crystal; symmetry; case; functional; nearest-neighbour Mo–S distance, charge state -2 [Å]; Δr(Mo) from the lattice site, q = -2 [Å]
ordered GeSe₀.₂₅S₀.₇₅; P1̄; Mo_Ge, atomically ordered alloy, substitution at the 2i Wyckoff site, 3 neighbouring S atoms, average site–S distance 2.44 Å; DD-RSH-CAM; 2.43; 0.86